DFT results

When GeIKO6 in P312, no. 149 (+2.4% uniaxial strain along [1-100]) is calculated with DFT (PBEsol), the volume per atom is 14.9 Å³ per atom. When ordered Cd0.25Hg0.75S in P-43m, no. 215 is calculated with AM05, the ΔE_mix vs. F-43m CdS and F-43m HgS is 2.734 meV per atom. When GeMoSi in I4mm, no. 107 is calculated with MACE-MPA-0 (machine-learned potential), the ΔEf is -0.30 eV per atom. We ran MN15 on ordered MgS0.5Se0.5 in P-4m2, no. 115 and found that its calculated electronic band gap is 5.03 eV. We ran rVV10 on ordered SnPbSTe0.5Se0.5 in Pm, no. 6 (+1.2% uniaxial strain along [100]) and found that its lowest zone-center optical phonon frequency (negative if imaginary) is 22.15 1/cm. When Br3Ca in P-1, no. 2 is calculated with DFT (PBEsol) (remark: without LO-TO splitting), the top zone-centre optical mode is 235 1/cm. We ran r2SCAN+D3(BJ) on Ba2F2OSe2V2 in I4/mmm, no. 139 (remark: not the ground state) and found that its volume per atom is 19.1 Å³ per atom. When ordered CuSn0.5Si0.5O3 in Pmm2, no. 25 is calculated with LDA+U (remark: not the ground state), the hole eff. mass (directional harmonic avg.) is 1.672 m0 and the maximum site-projected spin moment is 0.662 μB.